Relaxed structures from a DFT study of these cases:
- Si on Ga's site with added H near the interface of Al2SiO5 on GaN(0001)
- Si on Ga's site near the interface of Al2SiO5 on GaN(0001)

They can include metastable forms and reference structures, such as a clean host or a free molecule. Learned potentials proposed many of the starting structures, and made any amorphous part.

A periodic cell (Al30Ga74H4N75O76Si16, charge +3), relaxed in r2SCAN:
275
Lattice="11.4785 0 0 -0.4415 11.47 0 0.5053 -0.5656 23.5528" pbc="T T T"
N 7.275 8.586 0.003
N 1.04 10.137 0.04
N 3.615 0.924 0.056
N 0.495 1.667 0.064
N 2.717 3.958 0.114
N 8.098 5.541 0.059
N 10.328 7.841 0.06
N 9.42 10.868 0.072
N 4.984 6.26 0.352
Ga 8.506 0.73 0.49
Ga 5.418 1.466 0.508
Ga 7.595 3.716 0.543
Ga 3.612 7.586 0.549
Ga 9.907 6.003 0.621
Ga 6.792 6.842 0.641
Ga 5.921 9.844 0.571
Ga 2.841 10.579 0.624
Ga 2.26 2.181 0.712
Ga 10.713 3.002 0.653
Ga 4.491 4.431 0.684
Ga 1.45 5.298 0.662
Ga 0.615 8.342 0.674
Ga 8.973 9.082 0.706
Ga -0.298 11.381 0.716
N 8.501 0.687 2.477
N 5.425 1.436 2.495
N 7.619 3.739 2.524
N 5.885 9.873 2.538
N 2.314 2.187 2.637
N 10.714 2.978 2.599
N 4.523 4.481 2.635
N 1.453 5.292 2.612
N 9.845 6.037 2.576
N 6.756 6.809 2.606
N 3.647 7.564 2.557
N 0.59 8.33 2.605
N 8.971 9.095 2.629
N 2.788 10.611 2.578
N -0.317 11.372 2.636
Ga 6.751 0.187 3.175
Ga 3.67 0.923 3.215
Ga 8.937 2.463 3.175
Ga 5.87 3.207 3.19
Ga 2.75 3.981 3.242
Ga 11.159 4.762 3.224
Ga 8.077 5.51 3.199
Ga 4.975 6.285 3.187
Ga 10.296 7.816 3.236
Ga 7.193 8.601 3.225
Ga 4.119 9.353 3.196
Ga 9.378 10.895 3.221
Ga 0.546 1.692 3.259
Ga 1.899 7.058 3.254
Ga 1.027 10.115 3.251
N 6.737 0.179 5.138
N 8.939 2.462 5.132
N 4.966 6.29 5.136
N 3.65 0.923 5.171
N 0.555 1.692 5.205
N 5.846 3.232 5.154
N 2.764 3.987 5.198
N 11.155 4.761 5.17
N 8.053 5.53 5.165
N 1.9 7.062 5.206
N 10.289 7.827 5.184
N 7.173 8.581 5.183
N 4.093 9.336 5.167
N 1.007 10.118 5.196
N 9.38 10.883 5.172
Ga 11.589 -0.093 5.836
Ga 8.502 0.687 5.795
Ga 5.406 1.448 5.79
Ga 2.326 2.196 5.826
Ga 10.701 2.972 5.792
Ga 7.619 3.728 5.775
Ga 4.531 4.522 5.778
Ga 1.437 5.268 5.807
Ga 9.833 6.04 5.784
Ga 6.71 6.794 5.78
Ga 3.674 7.555 5.808
Ga 0.572 8.345 5.834
Ga 8.948 9.096 5.803
Ga 5.851 9.871 5.798
Ga 2.77 10.613 5.831
N 8.503 0.684 7.742
N 5.383 1.486 7.735
N 10.703 2.974 7.739
N 7.606 3.732 7.723
N 1.432 5.274 7.747
N 9.808 6.045 7.727
N 11.579 -0.105 7.799
N 2.331 2.212 7.791
N 4.544 4.659 7.779
N 6.564 6.758 7.782
N 3.756 7.459 7.8
N 0.594 8.345 7.788
N 8.922 9.071 7.759
N 5.832 9.873 7.751
N 2.768 10.587 7.796
Ga 8.04 5.518 8.322
Ga 6.724 0.211 8.355
Ga 3.651 0.913 8.424
Ga 0.531 1.696 8.399
Ga 8.945 2.467 8.38
Ga 5.837 3.262 8.375
Ga 2.748 4.018 8.403
Ga 11.14 4.755 8.362
Si 4.948 6.28 8.392
Ga 1.895 7.038 8.405
Ga 10.285 7.82 8.377
Ga 7.143 8.591 8.383
Ga 9.353 10.865 8.424
Ga 4.096 9.322 8.451
Ga 0.999 10.132 8.488
N 8.066 5.545 10.233
N 4.938 6.261 10.175
N 6.711 0.228 10.274
N 8.944 2.489 10.335
N 5.81 3.269 10.306
N 11.158 4.753 10.303
N 1.89 7.053 10.322
N 10.305 7.813 10.319
N 7.14 8.576 10.319
N 3.639 0.912 10.386
N 0.501 1.689 10.357
N 2.736 4.009 10.354
N 4.074 9.298 10.392
N 9.306 10.857 10.395
N 0.979 10.164 10.497
Ga 5.402 1.465 10.947
Ga 2.283 2.203 10.885
Ga 7.596 3.786 10.86
Ga 9.826 6.033 10.86
Ga 6.717 6.778 10.861
Ga 5.842 9.898 10.929
Ga 11.482 -0.067 11.05
Ga 8.441 0.715 10.971
Ga 10.694 3.002 10.977
Ga 4.494 4.505 11.014
Ga 1.42 5.295 10.961
Ga 0.582 8.322 10.969
Ga 8.914 9.033 10.999
Ga 3.629 7.525 11.079
Ga 2.808 10.596 11.129
H 9.036 8.718 12.496
O 6.753 6.376 12.633
O 5.982 10.389 12.633
O 2.221 2.083 12.745
O 7.545 3.819 12.7
O 9.756 5.663 12.694
O 8.346 1.074 12.836
O 5.449 1.808 12.802
O 1.146 5.468 12.837
O 3.562 7.026 12.83
O 0.961 8.179 12.784
O 11.065 0.357 12.892
O 11.087 3.15 12.874
O 4.161 4.168 12.861
O 3.282 10.458 12.895
Al 7.108 2.25 13.419
Al 0.594 1.765 13.496
Al 11.115 4.828 13.476
Al 8.145 5.429 13.489
Al 3.857 2.234 13.584
Al 2.114 6.686 13.75
Al 9.492 0.159 13.89
O 8.102 10.071 14.03
Si 6.41 10.071 14.121
Al 6.297 7.044 14.244
Si 0.517 8.829 14.212
Si 4.245 4.775 14.393
O 1.287 10.23 14.437
Si 2.828 10.814 14.385
O 8.077 7.045 14.549
O 10.453 8.886 14.499
O 5.865 8.64 14.6
O 3.433 0.917 14.668
O 5.517 5.605 14.829
O 8.679 4.485 14.871
Al 8.794 8.618 14.885
O 2.894 5.503 15.018
O 7.139 2.325 15.097
O 4.068 3.264 15.09
O 1.123 7.545 15.098
O 6.46 -0.314 15.218
O 0.711 1.663 15.172
O 11.156 5.223 15.246
O 9.705 0.684 15.495
O 3.501 10.278 15.836
Si 9.718 4.73 15.999
Al 11.532 6.735 16.44
O 8.506 9.161 16.468
Al 0.968 0.759 16.562
Si 6.644 2.412 16.572
Al 5.526 -0.335 16.658
Al 3.519 2.365 16.659
O 5.253 1.522 16.834
O 10.051 3.33 16.802
O 1.718 3.473 16.828
Al 2.705 5.013 16.855
O 9.668 6.093 16.925
O 0.68 10.518 16.879
Al 9.44 1.345 17.029
O 6.536 3.883 17.17
O 2.608 0.941 17.267
O 1.432 6.152 17.403
Al 2.569 10.609 17.372
O 3.86 6.584 17.46
O 6.738 6.818 17.534
O 11.09 8.103 17.453
O 7.738 1.65 17.595
Al 11.676 3.223 17.616
O 3.897 3.848 17.697
O 11.265 1.382 17.874
Si 8.109 9.699 17.89
O 6.511 10.196 17.894
Si 0.333 9.382 18.007
O 9.362 -0.302 18.222
Al 8.432 6.756 18.163
Si 5.3 6.893 18.207
O 1.979 9.019 18.185
O 4.127 10.781 18.202
Al 2.434 7.296 18.377
Al 5.445 4.021 18.49
O 8.386 8.423 18.88
O 11.322 4.188 19.019
O 4.881 8.188 19.094
Al 5.284 9.884 19.128
O 11.214 10.184 19.243
Al 10.722 0.149 19.27
O 8.796 5.35 19.275
O 5.364 5.611 19.302
O 9.222 2.616 19.443
Al 7.562 1.945 19.454
Si 9.816 4.168 19.62
O 6.141 2.963 19.698
O 2.243 6.931 20.012
O 7.443 0.391 20.269
O 10.694 0.945 20.905
O 5.486 10.024 20.929
Al 5.587 6.04 20.993
O 10.238 3.898 21.246
O 1.759 -0.353 21.302
O 1.442 2.584 21.33
O 2.44 4.711 21.332
O 9.482 7.237 21.293
O 6.392 7.54 21.263
O 3.007 9.127 21.343
O 7.724 2.532 21.397
O 0.322 8.635 21.438
O 8.139 9.814 21.362
Al 9.472 2.239 21.514
O 4.599 2.4 21.474
O 0.472 6.062 21.491
Si 2.423 6.342 21.497
Si 6.883 10.799 21.465
Si 6.139 3.001 21.6
Al 0.543 4.232 21.61
O 4.097 6.732 21.599
Al 8.013 8.102 21.625
Al 4.645 8.522 21.626
Al 0.836 1.004 21.754
Al 3.096 3.16 21.814
O 6.123 4.631 21.755
Si 1.574 9.622 21.813
Si 10.962 7.316 21.861
H 4.072 0.384 22.587
H 8.609 5.012 22.591
H 9.92 10.231 22.605
N 7.224 -0.359 23.248
N 9.496 1.943 23.418
N 2.352 6.527 23.401
N 6.309 2.69 23.484
N 11.729 4.179 23.532
N 4.681 8.77 23.525

A periodic cell (Al30Ga74H4N75O76Si16, charge +1), relaxed in HSE06:
275
Lattice="11.4785 0 0 -0.4415 11.47 0 0.5053 -0.5656 23.5528" pbc="T T T"
N 4.965 6.282 -0.002
N 3.584 0.927 0.05
N 0.466 1.665 0.075
N 2.693 3.965 0.107
N 8.073 5.553 0.093
N 10.281 7.848 0.086
N 7.234 8.604 0.066
N 0.993 10.138 0.061
N 9.378 10.871 0.093
Ga 8.456 0.728 0.496
Ga 5.383 1.496 0.501
Ga 3.633 7.538 0.536
Ga 7.571 3.732 0.551
Ga 4.506 4.514 0.585
Ga 1.419 5.301 0.642
Ga 9.871 6.008 0.626
Ga 6.692 6.825 0.631
Ga 5.847 9.835 0.57
Ga 2.816 10.558 0.602
Ga 2.239 2.194 0.702
Ga 10.683 3.004 0.651
Ga 0.586 8.333 0.67
Ga 8.933 9.083 0.736
Ga -0.335 11.382 0.726
N 8.468 0.689 2.487
N 5.395 1.448 2.492
N 7.595 3.742 2.53
N 3.613 7.564 2.544
N 5.845 9.88 2.547
N 2.291 2.194 2.632
N 10.687 2.98 2.603
N 4.508 4.497 2.564
N 1.427 5.296 2.603
N 9.82 6.04 2.589
N 6.722 6.81 2.595
N 0.562 8.332 2.608
N 2.758 10.617 2.571
N -0.348 11.379 2.647
N 8.942 9.1 2.656
Ga 6.714 0.19 3.17
Ga 3.644 0.925 3.2
Ga 8.908 2.467 3.173
Ga 5.83 3.23 3.165
Ga 2.751 3.997 3.2
Ga 11.139 4.766 3.216
Ga 8.041 5.526 3.188
Ga 4.942 6.289 3.153
Ga 1.886 7.064 3.241
Ga 10.273 7.818 3.237
Ga 7.153 8.592 3.211
Ga 4.077 9.338 3.181
Ga 1.002 10.117 3.24
Ga 9.347 10.9 3.227
Ga 0.525 1.701 3.253
N 6.716 0.187 5.139
N 8.921 2.465 5.135
N 5.825 3.24 5.142
N 4.944 6.291 5.12
N 3.631 0.928 5.165
N 0.539 1.697 5.205
N 2.751 3.992 5.177
N 11.138 4.761 5.167
N 8.036 5.532 5.163
N 1.879 7.064 5.202
N 10.27 7.83 5.188
N 7.151 8.585 5.182
N 4.07 9.34 5.164
N 0.988 10.123 5.192
N 9.361 10.89 5.179
Ga 11.572 -0.089 5.829
Ga 8.482 0.691 5.792
Ga 5.387 1.459 5.777
Ga 2.313 2.207 5.81
Ga 10.684 2.977 5.785
Ga 7.598 3.734 5.763
Ga 4.513 4.528 5.761
Ga 1.425 5.269 5.79
Ga 9.814 6.04 5.774
Ga 6.688 6.796 5.758
Ga 3.656 7.555 5.788
Ga 0.557 8.345 5.824
Ga 8.925 9.099 5.793
Ga 5.828 9.874 5.784
Ga 2.753 10.617 5.819
N 8.493 0.688 7.743
N 5.37 1.494 7.73
N 10.693 2.977 7.736
N 7.595 3.733 7.718
N 1.424 5.273 7.738
N 9.8 6.045 7.719
N 5.82 9.879 7.741
N 11.568 -0.099 7.798
N 2.323 2.219 7.786
N 4.534 4.661 7.774
N 6.552 6.756 7.77
N 3.749 7.457 7.792
N 0.588 8.349 7.781
N 8.912 9.075 7.752
N 2.757 10.593 7.79
Ga 6.711 0.216 8.341
Ga 8.031 5.521 8.307
Ga 3.642 0.917 8.415
Ga 0.524 1.701 8.391
Ga 8.936 2.471 8.374
Ga 5.828 3.269 8.37
Ga 2.741 4.023 8.398
Ga 11.133 4.759 8.353
Si 4.942 6.281 8.382
Ga 1.888 7.037 8.387
Ga 10.277 7.822 8.361
Ga 7.131 8.592 8.362
Ga 4.087 9.323 8.432
Ga 9.343 10.864 8.424
Ga 0.991 10.136 8.477
N 8.069 5.547 10.221
N 4.939 6.258 10.169
N 6.706 0.236 10.259
N 8.945 2.494 10.331
N 5.809 3.277 10.306
N 11.16 4.756 10.298
N 1.888 7.05 10.305
N 10.308 7.815 10.295
N 7.131 8.574 10.29
N 3.638 0.913 10.383
N 0.502 1.696 10.351
N 2.736 4.012 10.354
N 4.07 9.296 10.374
N 9.304 10.858 10.401
N 0.976 10.172 10.486
Ga 9.828 6.042 10.846
Ga 6.721 6.782 10.847
Ga 5.402 1.471 10.941
Ga 2.284 2.205 10.884
Ga 7.599 3.793 10.857
Ga 0.58 8.325 10.942
Ga 5.842 9.897 10.9
Ga 11.482 -0.058 11.046
Ga 8.435 0.717 10.963
Ga 10.697 3.007 10.978
Ga 4.49 4.507 11.022
Ga 1.417 5.299 10.961
Ga 8.906 9.02 10.994
Ga 3.623 7.523 11.06
Ga 2.809 10.591 11.121
H 8.988 8.625 12.47
O 6.79 6.387 12.622
O 6.015 10.386 12.596
O 2.23 2.102 12.74
O 7.563 3.831 12.698
O 9.776 5.671 12.679
O 0.993 8.178 12.741
O 8.346 1.095 12.825
O 5.456 1.826 12.793
O 1.163 5.456 12.847
O 3.576 7.005 12.808
O 11.084 0.385 12.891
O 11.101 3.164 12.875
O 4.168 4.171 12.885
O 3.296 10.412 12.88
Al 7.112 2.265 13.421
Al 0.612 1.786 13.515
Al 11.116 4.838 13.49
Al 8.176 5.433 13.491
Al 3.862 2.231 13.596
Al 2.161 6.647 13.757
Al 9.501 0.19 13.878
O 8.143 10.093 13.987
Si 6.456 10.086 14.08
Al 6.33 7.048 14.23
Si 0.559 8.805 14.172
Si 4.283 4.762 14.423
O 10.495 8.847 14.433
O 1.33 10.191 14.439
Si 2.867 10.785 14.375
O 3.452 0.883 14.62
O 8.102 7.041 14.551
O 5.923 8.653 14.562
O 5.568 5.597 14.809
Al 8.834 8.626 14.821
O 8.784 4.494 14.851
O 7.128 2.409 15.089
O 4.092 3.251 15.11
O 2.964 5.519 15.073
O 1.173 7.529 15.056
O 6.492 -0.291 15.16
O 0.787 1.725 15.184
O 11.2 5.26 15.259
O 9.723 0.757 15.453
O 3.56 10.283 15.831
Si 9.772 4.767 16.024
Al 0.116 6.763 16.421
O 8.604 9.221 16.39
Al 5.626 -0.371 16.646
Al 1.089 0.847 16.576
Si 6.693 2.441 16.586
Al 3.651 2.413 16.743
O 5.324 1.525 16.829
O 10.112 3.382 16.846
O 9.694 6.124 16.943
O 0.793 10.602 16.88
Al 9.5 1.341 17.008
O 1.778 3.522 16.961
Al 2.788 5.053 16.958
O 6.617 3.889 17.234
O 2.716 0.996 17.292
O 1.477 6.194 17.41
O 11.179 8.174 17.36
Al 2.671 10.647 17.383
O 7.792 1.613 17.54
Al 0.237 3.254 17.688
O 4.021 3.897 17.729
O 3.899 6.613 17.696
O 6.715 6.774 17.754
Si 8.156 9.694 17.812
O 6.547 10.134 17.763
O 11.312 1.397 17.871
Si 0.412 9.435 17.959
O 9.389 -0.289 18.207
Al 8.439 6.732 18.227
O 2.039 9.06 18.184
O 4.228 10.806 18.202
Si 5.323 6.897 18.534
Al 2.423 7.329 18.451
Al 5.565 4.086 18.6
O 8.466 8.444 18.801
O 11.323 4.101 19.149
Al 10.761 0.149 19.246
Al 5.452 10.058 19.214
O 11.261 10.199 19.198
O 8.848 5.315 19.272
O 4.972 8.304 19.281
Al 7.54 1.734 19.401
O 9.165 2.549 19.474
O 5.372 5.584 19.561
O 6.194 2.819 19.651
Si 9.777 4.093 19.662
O 7.11 0.078 19.979
O 2.073 6.959 20.053
O 10.689 0.901 20.899
O 5.35 10.022 21.079
O 1.743 -0.373 21.326
O 1.418 2.571 21.335
O 10.141 3.821 21.292
O 2.324 4.728 21.333
O 9.391 7.298 21.328
O 7.66 1.983 21.355
O 4.608 2.62 21.434
O 6.348 7.493 21.368
O 2.921 9.036 21.388
O 8.034 9.839 21.362
Al 9.439 2.15 21.526
Si 6.238 2.938 21.52
O 6.685 4.481 21.517
Al 5.656 5.874 21.516
O 0.309 6.039 21.5
Si 2.403 6.359 21.505
O 4.042 6.682 21.524
Al 4.605 8.437 21.54
O 0.228 8.653 21.478
Si 6.755 10.792 21.483
Al 0.468 4.236 21.602
Al 7.927 8.127 21.718
Al 0.829 0.993 21.768
Al 3.05 3.209 21.812
Si 1.517 9.592 21.837
Si 10.876 7.319 21.882
H 4.035 0.364 22.584
H 8.541 5.001 22.627
H 9.889 10.223 22.629
N 7.176 -0.344 23.261
N 9.466 1.935 23.433
N 6.315 2.691 23.433
N 2.313 6.525 23.39
N 11.69 4.175 23.539
N 4.629 8.744 23.511

A periodic cell (Al30Ga74H4N75O76Si16, charge -1), relaxed in HSE06:
275
Lattice="11.4785 0 0 -0.4415 11.47 0 0.5053 -0.5656 23.5528" pbc="T T T"
N 3.586 0.927 0.033
N 0.995 10.137 0.046
N 0.468 1.663 0.064
N 2.693 3.965 0.096
N 8.074 5.551 0.079
N 10.281 7.847 0.071
N 7.236 8.603 0.053
N 9.38 10.87 0.078
Ga 8.457 0.725 0.499
Ga 5.386 1.494 0.496
Ga 3.634 7.537 0.544
Ga 7.572 3.731 0.555
Ga 4.507 4.514 0.585
Ga 1.419 5.3 0.644
Ga 9.871 6.006 0.626
Ga 6.695 6.823 0.632
Ga 5.849 9.836 0.572
Ga 2.818 10.559 0.604
Ga 2.243 2.192 0.7
Ga 10.685 3.002 0.654
Ga 0.586 8.332 0.666
Ga 8.934 9.084 0.734
Ga -0.334 11.38 0.725
N 8.47 0.688 2.478
N 5.397 1.448 2.477
N 7.596 3.742 2.522
N 3.614 7.562 2.535
N 5.846 9.879 2.537
N 2.292 2.193 2.623
N 10.688 2.98 2.595
N 4.51 4.497 2.553
N 1.428 5.296 2.594
N 9.823 6.038 2.579
N 6.723 6.81 2.586
N 0.563 8.33 2.596
N 8.944 9.098 2.648
N 2.759 10.616 2.562
N -0.346 11.377 2.639
Ga 6.716 0.189 3.172
Ga 3.647 0.924 3.202
Ga 8.909 2.465 3.179
Ga 5.832 3.228 3.17
Ga 2.753 3.996 3.207
Ga 11.14 4.765 3.223
Ga 8.043 5.525 3.193
Ga 4.945 6.289 3.161
Ga 1.887 7.063 3.245
Ga 10.275 7.816 3.241
Ga 7.154 8.591 3.219
Ga 4.08 9.337 3.188
Ga 1.004 10.115 3.244
Ga 9.349 10.899 3.234
Ga 0.527 1.7 3.258
N 6.72 0.184 5.137
N 8.924 2.462 5.137
N 5.828 3.238 5.141
N 4.948 6.289 5.122
N 3.634 0.925 5.162
N 0.541 1.695 5.204
N 2.754 3.992 5.177
N 11.141 4.76 5.17
N 8.04 5.53 5.163
N 1.883 7.061 5.201
N 10.274 7.827 5.188
N 7.155 8.582 5.183
N 4.073 9.337 5.164
N 0.991 10.119 5.191
N 9.365 10.885 5.181
Ga 11.575 -0.092 5.84
Ga 8.485 0.688 5.8
Ga 5.39 1.456 5.784
Ga 2.316 2.204 5.818
Ga 10.687 2.974 5.794
Ga 7.601 3.732 5.771
Ga 4.517 4.526 5.771
Ga 1.428 5.268 5.8
Ga 9.816 6.039 5.785
Ga 6.692 6.793 5.77
Ga 3.658 7.554 5.798
Ga 0.56 8.343 5.834
Ga 8.929 9.095 5.805
Ga 5.831 9.872 5.793
Ga 2.756 10.615 5.827
N 5.372 1.492 7.738
N 10.695 2.976 7.748
N 7.597 3.734 7.728
N 9.803 6.046 7.734
N 11.568 -0.101 7.811
N 8.496 0.685 7.754
N 2.324 2.217 7.794
N 4.536 4.663 7.786
N 1.426 5.274 7.751
N 6.553 6.756 7.785
N 3.752 7.456 7.804
N 0.59 8.347 7.793
N 8.915 9.072 7.765
N 5.821 9.877 7.752
N 2.758 10.592 7.799
Ga 6.713 0.214 8.35
Ga 8.033 5.521 8.318
Ga 3.642 0.915 8.425
Ga 0.528 1.697 8.404
Ga 8.938 2.469 8.382
Ga 5.829 3.267 8.376
Ga 2.744 4.019 8.406
Ga 11.136 4.757 8.363
Si 4.944 6.281 8.392
Ga 1.893 7.038 8.399
Ga 10.281 7.823 8.376
Ga 7.133 8.591 8.373
Ga 4.086 9.323 8.444
Ga 9.346 10.861 8.439
Ga 0.993 10.135 8.491
N 8.072 5.547 10.239
N 4.941 6.257 10.184
N 6.709 0.233 10.275
N 8.948 2.492 10.347
N 5.814 3.274 10.32
N 11.163 4.753 10.318
N 1.897 7.046 10.326
N 10.315 7.811 10.319
N 7.138 8.57 10.307
N 3.641 0.911 10.401
N 0.503 1.69 10.375
N 2.738 4.006 10.37
N 4.076 9.292 10.394
N 9.307 10.853 10.429
N 0.983 10.167 10.514
Ga 5.403 1.47 10.948
Ga 2.285 2.198 10.895
Ga 7.602 3.79 10.861
Ga 9.831 6.039 10.856
Ga 6.721 6.781 10.855
Ga 5.847 9.895 10.904
Ga 8.438 0.717 10.971
Ga 10.699 3.003 10.987
Ga 4.492 4.502 11.023
Ga 1.424 5.294 10.966
Ga 0.589 8.323 10.956
Ga 8.912 9.014 11.011
Ga 11.486 -0.065 11.067
Ga 3.634 7.521 11.075
Ga 2.815 10.59 11.132
H 8.965 8.601 12.491
O 6.789 6.394 12.64
O 6.007 10.371 12.612
O 7.562 3.839 12.71
O 9.778 5.678 12.703
O 8.337 1.102 12.844
O 5.451 1.829 12.811
O 2.228 2.111 12.763
O 3.591 7.02 12.839
O 1.012 8.169 12.773
O 11.078 0.39 12.926
O 11.096 3.169 12.903
O 4.168 4.176 12.903
O 1.172 5.461 12.865
O 3.303 10.428 12.905
Al 7.104 2.274 13.422
Al 0.609 1.791 13.526
Al 11.127 4.844 13.49
Al 8.172 5.438 13.495
Al 3.86 2.246 13.604
Al 2.154 6.672 13.756
Al 9.497 0.207 13.89
O 8.141 10.108 14.001
Si 6.455 10.092 14.092
Al 6.329 7.056 14.241
Si 0.564 8.813 14.191
Si 4.276 4.778 14.431
O 10.5 8.855 14.45
Si 2.867 10.803 14.39
O 1.331 10.203 14.458
O 8.102 7.05 14.567
O 5.934 8.66 14.6
O 3.449 0.902 14.651
O 5.557 5.614 14.832
Al 8.833 8.636 14.815
O 8.743 4.509 14.881
O 7.114 2.412 15.094
O 4.086 3.267 15.126
O 2.955 5.529 15.086
O 1.171 7.539 15.085
O 6.484 -0.282 15.17
O 0.779 1.725 15.201
O 11.189 5.26 15.267
O 9.713 0.759 15.474
O 3.555 10.292 15.848
Si 9.759 4.77 16.026
Al 0.112 6.759 16.431
O 8.618 9.23 16.391
Al 1.075 0.831 16.58
Si 6.673 2.442 16.586
Al 5.616 -0.363 16.652
Al 3.626 2.413 16.738
O 5.304 1.527 16.834
O 10.104 3.376 16.834
O 1.78 3.52 16.947
O 0.786 10.589 16.89
Al 9.487 1.366 17.018
Al 2.788 5.054 16.953
O 9.696 6.123 16.953
O 6.599 3.89 17.234
O 2.698 0.992 17.308
O 1.474 6.188 17.418
O 11.177 8.162 17.387
Al 2.667 10.649 17.398
O 7.771 1.609 17.536
Al 11.714 3.247 17.665
O 4.005 3.89 17.742
O 3.896 6.608 17.688
O 6.718 6.77 17.745
Si 8.155 9.698 17.81
O 6.545 10.134 17.759
O 11.31 1.395 17.872
Si 0.407 9.428 17.974
O 9.378 -0.285 18.215
Al 8.438 6.73 18.229
O 2.037 9.058 18.196
O 4.225 10.811 18.213
Si 5.324 6.892 18.522
Al 2.424 7.325 18.453
Al 5.551 4.079 18.603
O 8.461 8.443 18.794
O 11.319 4.105 19.117
Al 10.753 0.154 19.247
Al 5.453 10.053 19.211
O 11.248 10.201 19.201
O 8.844 5.306 19.266
O 4.971 8.303 19.252
Al 7.541 1.735 19.401
O 9.172 2.541 19.427
O 5.369 5.584 19.55
O 6.191 2.813 19.642
Si 9.779 4.082 19.642
O 7.101 0.083 19.975
O 2.07 6.955 20.052
O 10.689 0.904 20.894
O 5.353 10.012 21.066
O 1.738 -0.377 21.307
O 7.675 2.001 21.332
O 1.42 2.569 21.319
O 10.146 3.807 21.267
O 2.323 4.727 21.32
O 9.391 7.306 21.308
O 6.349 7.494 21.35
O 8.033 9.835 21.337
O 4.608 2.632 21.416
O 2.924 9.043 21.367
Al 9.446 2.145 21.539
Si 6.24 2.943 21.52
O 6.689 4.486 21.496
Al 5.66 5.877 21.522
O 0.289 6.027 21.479
Si 2.411 6.357 21.503
O 4.046 6.684 21.505
O 0.235 8.644 21.46
Si 6.755 10.789 21.476
Al 0.468 4.235 21.605
Al 4.603 8.439 21.552
Al 7.926 8.127 21.715
Al 0.833 0.991 21.764
Al 3.049 3.209 21.807
Si 1.519 9.59 21.829
Si 10.874 7.315 21.872
H 4.036 0.362 22.568
H 8.541 4.999 22.613
H 9.892 10.223 22.614
N 7.177 -0.342 23.24
N 9.469 1.934 23.427
N 6.316 2.692 23.411
N 2.312 6.525 23.371
N 11.691 4.172 23.527
N 5.472 5.718 23.534
N 4.63 8.741 23.5
